Calculations on YSc2AlN4 (space group R-3m) (at 6 GPa) with DFT-HSE06 yield a lowest zone-center optical phonon frequency (negative if imaginary) of 145.7 cm^-1.

Measurements on Ga2O3 (C2/m) find a refractive index of 1.93. Measurements on Ga2O3 (β, C2/m) find an electronic permittivity of 3.57. With DFT-PBEsol, we obtain for rhombohedral Ga2O3 (space group R-3) a lowest zone-center optical phonon frequency (negative if imaginary) of 133.3 cm^-1, a mean electronic dielectric constant ε∞ of 4.247 and a long-wavelength index of refraction (isotropic average) of 2.061.

Calculations on Nb2W3Co4 (space group P-3m1) with SevenNet-0 (machine-learned potential) yield a lowest zone-center optical phonon frequency (negative if imaginary) of -36.75 cm^-1.

With PET-OMAD-S+D3(BJ) (machine-learned potential), we obtain for orthorhombic HgSe (space group Pnma) ((100) biaxial strain, ε = -2.25%) (remark: doubtful: it relaxed to a cell whose proportions differ from the given one's by over 8%) a lowest zone-center optical phonon frequency (negative if imaginary) of 21.90 cm^-1.

Calculations on perovskite BiInO3 (space group Pna21) ((001) biaxial strain, ε = -1.2%) with DFT-PBEsol yield a lowest zone-center optical phonon frequency (negative if imaginary) of 63.97 cm^-1, a mean electronic dielectric constant ε∞ of 6.144 and a long-wavelength index of refraction (isotropic average) of 2.479.

With DFT-PBEsol, we obtain for tetragonal TaNiGa (space group I4mm) a lowest zone-center optical phonon frequency (negative if imaginary) of 140.5 cm^-1, a basal-plane ρe-ph at 300 K of 16.88 uOhm cm, a ρph(300 K) along c of 13.41 uOhm cm, a total EPC strength λ of 0.336 and an average distance an electron travels between collisions at 300 K of 8.488 nm.

With DFT-PBEsol, we obtain for Cd3Sn2SeTe4 (space group I4mm) (on the lattice of Pb3Sn2SeTe4) (remark: doubtful: a control may not isolate what it is meant to, or may not be quite as described) a lowest zone-center optical phonon frequency (negative if imaginary) of -71.14 cm^-1.

With DFT-PBEsol, we obtain for tetragonal BeCN2 (space group I-4m2) a lowest zone-center optical phonon frequency (negative if imaginary) of 358.6 cm^-1, a mean electronic dielectric constant ε∞ of 3.731, a long-wavelength index of refraction (isotropic average) of 1.931 and a Δn (ne − no) of 0.709.